Simulation summary

Ru(0001), with a full layer of H in fcc hollows versus amorphous SiO2 with 4.1 OH per nm², initial uptake of MoCl5 after the inhibitor (dimethylamino)trimethylsilane (100 Pa; a full layer wherever it stays), 10 Pa precursor partial pressure; transition-state theory on rev-vdW-DF2//r2SCAN+rVV10 (no better than guessing on published processes) (remark: this method missed its lab check on sticking probabilities; first steps on ideal surfaces, not a film's selectivity; one patch of a glass that a learned potential made; the limits are for a further step that takes 1 s or no time; the slab has a lower form; this approach missed its lab check on selectivity); lower limit of log10 of the uptake rate on H-covered Ru over that on SiO2 (250 °C): 5.9; upper limit of log10 of the uptake rate on H-covered Ru over that on SiO2 (250 °C): 13.3